DFT results

When a Hf vacancy (VHf) in HZO (Pc, monoclinic) (net spin 1 μB at charge -3 and 0 μB at charge -4) is calculated with hybrid DFT (HSE06) (remark: one charge is never the lowest (negative U); the carrier changes its orbital on the way; the host also self-traps holes; such barriers missed their lab check, and real ones can be far lower), the Marcus activation energy for hole capture by the defect in charge state -4 is 0.01 eV.
When a substitutional Mg impurity at the Si site neighboring a Si antisite on the C site (MgSi–SiC) in 4H-silicon carbide (on the hexagonal site of Si and the quasi-cubic site of C, net spin 2 μB at charge +2 and 1 μB at charge +1, in a metastable form at charge +2) is calculated with hybrid DFT (HSE06) (remark: it has rearranged away from the named sites; one charge is never the lowest (negative U); such barriers missed their lab check, and real ones can be far lower), the Marcus barrier height for electron trapping at the defect with charge +2 is 1.05 eV, the classical activation energy for hole capture at charge +1, from the CC diagram is 0.04 eV and the Marcus activation energy for hole capture by the defect in charge state +1 is 0.01 eV.
When interstitial N (N_i) in bixbyite indium oxide (Ia-3, cubic) (net spin 2 μB at charge +1 and 1 μB at charge 0) is calculated with DFT (r2SCAN) (remark: the host also self-traps holes; from an extrapolated curve; such barriers missed their lab check, and real ones can be far lower), the Marcus activation energy for hole capture by the defect in charge state 0 is 0.06 eV.
When a substitutional F impurity at the N site neighboring a substitutional Ge impurity at the Ga site (FN–GeGa) in gallium nitride (net spin 1 μB at charge +2 and 0 μB at charge +1) is calculated with hybrid DFT (HSE06) (remark: one charge is never the lowest (negative U); the pair isn't bound at some charges; such barriers missed their lab check, and real ones can be far lower), the Marcus barrier height for electron trapping at the defect with charge +2 is 0.16 eV, the classical activation energy for hole capture at charge +1, from the CC diagram is 0.06 eV and the Marcus activation energy for hole capture by the defect in charge state +1 is 0.04 eV.